Simulation summary

Formula	Symmetry	System	Functional	Remark	E_vac − E_CBM [eV]
AgF (silver fluoride)	P63/mmc, No. 194	(10-10) slab, 7.9 Å thick film	HSE12	-	4.7
Ba3SiO	Pnma	(001) surface, 11.1 Å film	HISS	-	1.4
WMoSSe3	Pm, No. 6	isolated sheet, 2 ML	r2SCAN	doubtful	4.4
LiC2HO2(010)	P-1, No. 2	14.1 Å thick film	vdW-DF-C09	-	3.3